Formula & Case & Functional & Remark & log₁₀(rA/rB) with A = nitrided Si and B = SiO2 at 150 °C & log₁₀(rA/rB) with A = nitrided Si and B = SiO2 at 250 °C & log₁₀(rA/rB) with A = nitrided Si and B = SiO2 at 350 °C \\
\hline
Si(100)-(2×1), with one NH2 and one H on each dimer, and every NH2 on the same side of the row versus amorphous SiO2 with 4.1 OH per nm² & initial uptake of (cyclopentadienyl)tris(dimethylamido)hafnium with no inhibitor, precursor at 10 Pa & transition-state theory on rev-vdW-DF2//r²SCAN+rVV10 (no better than guessing on published processes) & this method missed its lab check on sticking probabilities; first steps on ideal surfaces, not a film's selectivity; one patch of a glass that a learned potential made; the slab has a lower form; this approach missed its lab check on selectivity & -7.9 & -8.1 & -8.2 \\